DFT results

Calculations on Sr2AgAuSb2 (space group P-6m2) with r2SCAN+rVV10 yield an EFG tensor eigenvalue Vzz for Sr of 0.17 ×10²¹ V/m², a Sr quadrupolar asymmetry parameter ηQ of 0.00, a magnitude of CQ(Sr) of 1.23 MHz, a highest-frequency Sr NQR line of 0.205 MHz, an EFG tensor eigenvalue Vzz for Ag of 17.9 ×10²¹ V/m² and an Ag quadrupolar asymmetry parameter ηQ of 0.00.
With r2SCAN+rVV10, we obtain for Ca(SH)I (space group P63mc) an EFG tensor eigenvalue Vzz for Ca of 1.57 ×10²¹ V/m², a Ca quadrupolar asymmetry parameter ηQ of 0.00, a magnitude of CQ(Ca) of 1.55 MHz, a highest-frequency Ca NQR line of 0.332 MHz, an EFG tensor eigenvalue Vzz for H of 2.20 ×10²¹ V/m² and a H quadrupolar asymmetry parameter ηQ of 0.00.
With r2SCAN, we obtain for BaZn3V2O8(OH)2 (space group R-3m) an EFG tensor eigenvalue Vzz for H of 2.82 ×10²¹ V/m², a H quadrupolar asymmetry parameter ηQ of 0.00, a magnitude of CQ(H) of 0.195 MHz and a highest-frequency H NQR line of 0.146 MHz.
With r2SCAN, we obtain for YPd12Bi3 (space group P4/mmm) an EFG tensor eigenvalue Vzz for Y of 1.48 ×10²¹ V/m² and an Y quadrupolar asymmetry parameter ηQ of 0.00.
With r2SCAN, we obtain for CaAlB3O7 (space group Cmme) an EFG tensor eigenvalue Vzz for Ca of 3.50 ×10²¹ V/m², a Ca quadrupolar asymmetry parameter ηQ of 0.78, a magnitude of CQ(Ca) of 3.45 MHz, a highest-frequency Ca NQR line of 0.691 MHz, an EFG tensor eigenvalue Vzz for Al of -3.51 ×10²¹ V/m² and an Al quadrupolar asymmetry parameter ηQ of 0.53.
With r2SCAN, we obtain for Ti4GeBi2 (space group I4/mcm) an EFG tensor eigenvalue Vzz for Ti of 1.85 ×10²¹ V/m², a Ti quadrupolar asymmetry parameter ηQ of 0.16, a magnitude of CQ(Ti) of 11.1 MHz, a highest-frequency Ti NQR line of 2.36 MHz, an EFG tensor eigenvalue Vzz for Ge of 10.8 ×10²¹ V/m² and a Ge quadrupolar asymmetry parameter ηQ of 0.00.
Calculations on Cs3CaCu2F9 (space group C2) with r2SCAN+U yield an EFG tensor eigenvalue Vzz for Ca of 0.32 ×10²¹ V/m², a Ca quadrupolar asymmetry parameter ηQ of 0.09, a magnitude of CQ(Ca) of 0.318 MHz, a highest-frequency Ca NQR line of 0.068 MHz, an EFG tensor eigenvalue Vzz for Cu of -21.9 ×10²¹ V/m² and a Cu quadrupolar asymmetry parameter ηQ of 0.49.
With r2SCAN, we obtain for IrB (space group P63/mmc) an EFG tensor eigenvalue Vzz for B of 0.98 ×10²¹ V/m², a B quadrupolar asymmetry parameter ηQ of 0.00, a magnitude of CQ(B) of 0.962 MHz and a highest-frequency B NQR line of 0.481 MHz.
With r2SCAN, we obtain for VNiRhZn (space group P4mm) an EFG tensor eigenvalue Vzz for V of 1.92 ×10²¹ V/m², a V quadrupolar asymmetry parameter ηQ of 0.00, a magnitude of CQ(V) of 2.42 MHz, a highest-frequency V NQR line of 0.518 MHz, an EFG tensor eigenvalue Vzz for Ni of -1.28 ×10²¹ V/m² and a Ni quadrupolar asymmetry parameter ηQ of 0.00.
With r2SCAN+rVV10, we obtain for Cs5AgSb2 (space group R-3m) an EFG tensor eigenvalue Vzz for Ag of -20.6 ×10²¹ V/m², an Ag quadrupolar asymmetry parameter ηQ of 0.00, an EFG tensor eigenvalue Vzz for Sb of 7.95 ×10²¹ V/m², a Sb quadrupolar asymmetry parameter ηQ of 0.00, a magnitude of CQ(Sb) of 104 MHz and a highest-frequency Sb NQR line of 31.3 MHz.
Calculations on Sr2NiIrIn4 (space group Amm2) with r2SCAN yield an EFG tensor eigenvalue Vzz for Ni of -1.78 ×10²¹ V/m², a Ni quadrupolar asymmetry parameter ηQ of 0.75, a magnitude of CQ(Ni) of 6.97 MHz and a highest-frequency Ni NQR line of 3.79 MHz.
Calculations on La2RhIr3Sb4 (space group P-4m2) with r2SCAN yield an EFG tensor eigenvalue Vzz for La of 2.06 ×10²¹ V/m², a La quadrupolar asymmetry parameter ηQ of 0.68, a magnitude of CQ(La) of 10.3 MHz, a highest-frequency La NQR line of 2.09 MHz, an EFG tensor eigenvalue Vzz for Rh of -5.27 ×10²¹ V/m² and a Rh quadrupolar asymmetry parameter ηQ of 0.00.
Calculations on SrCoAs2O7 (space group P21/c) with r2SCAN+U yield an EFG tensor eigenvalue Vzz for Sr of 3.05 ×10²¹ V/m², a Sr quadrupolar asymmetry parameter ηQ of 0.69, a magnitude of CQ(Sr) of 22.5 MHz, a highest-frequency Sr NQR line of 3.60 MHz, an EFG tensor eigenvalue Vzz for Co of 8.44 ×10²¹ V/m² and a Co quadrupolar asymmetry parameter ηQ of 0.88.
With r2SCAN+rVV10, we obtain for CsMnZrS3 (space group Cmcm) an EFG tensor eigenvalue Vzz for Cs of 9.30 ×10²¹ V/m², a Cs quadrupolar asymmetry parameter ηQ of 0.38, a magnitude of CQ(Cs) of 0.772 MHz, a highest-frequency Cs NQR line of 0.163 MHz, an EFG tensor eigenvalue Vzz for Mn of -3.97 ×10²¹ V/m² and a Mn quadrupolar asymmetry parameter ηQ of 0.19.
Calculations on UBr2F2 (space group C2/m) with r2SCAN+rVV10 yield an EFG tensor eigenvalue Vzz for F of 3.49 ×10²¹ V/m² and a F quadrupolar asymmetry parameter ηQ of 0.09.
With r2SCAN+rVV10, we obtain for FrKPo2 (space group P-6m2) an EFG tensor eigenvalue Vzz for Po of 191 ×10²¹ V/m² and a Po quadrupolar asymmetry parameter ηQ of 0.00.
With r2SCAN, we obtain for TaCu5Zn4 (space group P4/mmm) an EFG tensor eigenvalue Vzz for Ta of 14.1 ×10²¹ V/m², a Ta quadrupolar asymmetry parameter ηQ of 0.00, a magnitude of CQ(Ta) of 1083 MHz and a highest-frequency Ta NQR line of 232 MHz.
Calculations on Li2Hg2IrO6 (space group C2/m) with r2SCAN yield an EFG tensor eigenvalue Vzz for Li of 0.081 ×10²¹ V/m², a Li quadrupolar asymmetry parameter ηQ of 0.86, a magnitude of CQ(Li) of 0.078 MHz and a highest-frequency Li NQR line of 0.044 MHz.
Calculations on SrPtBr6 (space group C2/c) with r2SCAN+rVV10 yield an EFG tensor eigenvalue Vzz for Sr of 3.09 ×10²¹ V/m², a Sr quadrupolar asymmetry parameter ηQ of 0.39, a magnitude of CQ(Sr) of 22.8 MHz and a highest-frequency Sr NQR line of 3.75 MHz.
With r2SCAN, we obtain for NbPtZn (space group P63/mmc) an EFG tensor eigenvalue Vzz for Zn of 2.39 ×10²¹ V/m², a Zn quadrupolar asymmetry parameter ηQ of 0.00, a magnitude of CQ(Zn) of 7.05 MHz and a highest-frequency Zn NQR line of 2.11 MHz.
With r2SCAN+rVV10, we obtain for Ba2Au3GaSb4 (space group P-4m2) an EFG tensor eigenvalue Vzz for Ba of -1.54 ×10²¹ V/m², a Ba quadrupolar asymmetry parameter ηQ of 0.09, a magnitude of CQ(Ba) of 8.78 MHz, a highest-frequency Ba NQR line of 4.39 MHz, an EFG tensor eigenvalue Vzz for Ga of -5.17 ×10²¹ V/m² and a Ga quadrupolar asymmetry parameter ηQ of 0.00.
Calculations on NH4NaPO3F·H2O (space group Pc) with r2SCAN+rVV10 yield an EFG tensor eigenvalue Vzz for Na of -0.84 ×10²¹ V/m², a Na quadrupolar asymmetry parameter ηQ of 0.57, a magnitude of CQ(Na) of 2.12 MHz, a highest-frequency Na NQR line of 1.12 MHz, an EFG tensor eigenvalue Vzz for P of 8.87 ×10²¹ V/m² and a P quadrupolar asymmetry parameter ηQ of 0.07.
With r2SCAN+rVV10, we obtain for BaSn2Bi (space group Cmcm) an EFG tensor eigenvalue Vzz for Bi of 64.7 ×10²¹ V/m², a Bi quadrupolar asymmetry parameter ηQ of 0.58, a magnitude of CQ(Bi) of 660 MHz and a highest-frequency Bi NQR line of 107 MHz.
Calculations on BaMg3Pd (space group Pm-3m) with r2SCAN yield an EFG tensor eigenvalue Vzz for Ba of 0.00 ×10²¹ V/m², an EFG tensor eigenvalue Vzz for Mg of -3.11 ×10²¹ V/m², a Mg quadrupolar asymmetry parameter ηQ of 0.00, a magnitude of CQ(Mg) of 14.9 MHz, a highest-frequency Mg NQR line of 4.48 MHz and an EFG tensor eigenvalue Vzz for Pd of 0.00 ×10²¹ V/m².